Calculated properties

Calculations on monoclinic Ba2CuIrOS5 in #8 with PBEsol yield a ⟨dNN⟩ for O of 1.850 Å and a ⟨dNN⟩ for S of 2.252 Å.